ScGe2SbTe5 in P3m1, +4.5% shear, axes [1-100] and [0001] by rVV10 -> hole effective mass mh* harmonically averaged over directions 0.188 m0, strain energy per atom 4.567 meV atom⁻¹, τ 0.734 GPa
NiPdSi in P-62m by DFT-LDA -> E_f -0.71 eV/atom
Zr2VRu3Si3 in Amm2, +3.6% shear strain between [100] and [010] by GGA-PBE -> average nearest-neighbour interatomic distance 2.511 Å, minimum first-shell distance around V 2.529 Å, maximum distance from V to its first-shell neighbors 3.054 Å
NbTiSi4 in Amm2 by GGA-PBEsol -> D(E) averaged from about 0.2 eV below to about 0.2 eV above EF 0.414 states/eV per atom
Al2GaIn3Sb6 in Cm by GGA-PBEsol -> volume per atom 31.8 Å3/atom
Al6Co2RhRu3 in Cmmm, -0.8% biaxial strain parallel to (001) by r2SCAN+rVV10 -> D(E) averaged from about 0.4 eV below to about 0.4 eV above EF 0.507 states/eV per atom
ordered ZnS0.75Se0.25 in P3m1, pressurized to 1.5 GPa by CHGNet 0.3.0 (machine-learned potential) (remark: without LO-TO splitting) -> ω_max(Γ) 305 cm⁻¹
Ga3Al3As4P2 in Cm by GGA-PBE -> E_f -0.45 eV/atom